Calculations on the gas-phase oxygen transfer Pt(acac)2 + N2O → PtO(acac)2 + N2 (acac: acetylacetonate) with ωB97X-D3(BJ) yield a d(Pt–O) of the new bond in the first product of 1.75 Å, a Mayer bond index for the Pt-O bond formed in the first product of 1.73 and a first product's Hirshfeld charge on platinum of 0.63 e.